Simulation summary

Ca<sub>2</sub>Ag<sub>3</sub>AlSn<sub>4</sub> (space group P-4m2, tetragonal), neutral interstitial Ag, supercell size: 30 atoms, reference: pure elements
functional: r2SCAN+rVV10
E<sub>f</sub>: 1.44 eV

ScPtNiSn (space group F-43m, cubic), (110) surface, t<sub>film</sub> = 9.0 Å
functional: SOGGA
remark: doubtful: it includes the strain energy of another functional's geometry
specific surface energy: 1.39 J/m^2

Ti<sub>2</sub>Ir<sub>2</sub>Co<sub>2</sub>ZnAl (space group P-4m2, tetragonal), neutral Zn-on-Al antisite defect, supercell size: 32 atoms, reference: pure elements
functional: BEEF-vdW
remark: doubtful: it includes the strain energy of another functional's geometry
E<sub>f</sub>: 1.22 eV

ZrTi2AgN (space group P4/mmm)
functional: PET-MAD-S 1.6 (machine-learned potential)
K<sub>0</sub>: 156 GPa